Simulation summary

crystal  space group  case  functional  remark  result
TiN  -  +2.4% [001]/[110] shear strain  r²SCAN  -  mean nearest-neighbour distance 2.116 angstrom; minimum first-shell distance around N 2.116 angstrom; distance from N to its farthest first-shell neighbor 2.116 angstrom
InGa2Al3As6  P3m1  +1.5% biaxial strain in the (0001) plane  HSE  without LO-TO splitting  top zone-centre optical mode 378 cm⁻¹
ordered Mg₀.₅Hg₀.₅S  R3m, #160  at 2 GPa  WC  -  atomic volume 23 Å³/atom
In₃BAsSb₃  R3m, #160  -  MACE-MPA-0 (machine-learned potential)  -  G_VRH 17.10 GPa; Young's modulus (Voigt–Reuss–Hill average) 45.93 GPa; single-crystal elastic constant C11 70.82 GPa; single-crystal elastic constant C12 34.01 GPa; single-crystal elastic constant C13 34.86 GPa; single-crystal elastic constant C33 94.30 GPa
Al2LaInSi  I4mm  -  r²SCAN  -  phonon contribution to the basal-plane electrical resistivity at 300 K 42.06 micro-ohm cm; ρph(300 K) along c 36.54 micro-ohm cm; λe-ph 0.755; electronic mean free path at T = 300 K 4.579 nm
BaMg₂AuAg  Fmm2, #42  -  HSE  -  atomic volume 26 Å³/atom
TaNO  I41md  -4.5% biaxial strain in the (001) plane, other dimensions held  MS0  -  strain-induced change in total energy 113.9 meV atom⁻¹; half-trace of the in-plane stress tensor (compression negative) -32.74 GPa
AcSBr  P4/nmm, #129  -  HSE  -  single-crystal elastic constant C13 25.35 GPa; single-crystal elastic constant C33 86.06 GPa; single-crystal elastic constant C44 10.03 GPa; Voigt-Reuss-Hill Poisson ratio ν_VRH 0.343; vL (polycrystal) 3.473 km/s; polycrystalline shear wave velocity 1.697 km/s
MgZn2S3  P3m1  -0.5% biaxial strain in the (0001) plane  GGA-PBEsol  -  lowest optical phonon frequency at Γ (imaginary shown as negative) 59.27 cm⁻¹
MgGa₅  P6̄2m, #189  -  GGA-PBEsol  -  direction-averaged Drude plasma frequency 9.723 eV; ħω_p,ab 9.250 eV; intraband plasma frequency ωp (E ∥ c) 10.60 eV; (ρλ)_avg over directions 6.954 10⁻¹⁶ Ω m²; bulk resistivity × MFP, basal plane 7.679 10⁻¹⁶ Ω m²; out-of-plane (c-axis) ρλ product 5.850 10⁻¹⁶ Ω m²
Ba₂Zn₂SiPb  P6̄m2, #187  -  HSE  -  calculated bandgap 0.0 eV
Rh₇Al  Fm3̄m, #225  -  optB88-vdW  -  density of electronic states g(E) within roughly 0.2 eV on either side of the Fermi level 1.037 states/eV per atom